[TPSS] titanium nickel germanide TiNiGe [Pnma, orthorhombic] (remark: doubtful: it includes the strain energy of another functional's geometry): E_f = -0.73 eV/atom
[PET-OMat-S (machine-learned potential)] aluminium sulphide [R-3c, rhombohedral]: E_f = -1.02 eV/atom [expt.: Al2S3 (P61): formation enthalpy -172.9 kcal/mol (298 K, combustion microbomb calorimetry)]